When S at the symmetric tilt GB in hcp Ru with boundary plane (10-11) and tilt axis [1-210] (GB solute coverage = 1.52 atoms nm⁻²) is calculated with GGA-PBEsol (remark: the same calculation in r2SCAN missed its lab check), the min. E_seg, E(most stable segregation site) − E(most stable site in bulk Ru) is -1.11 eV.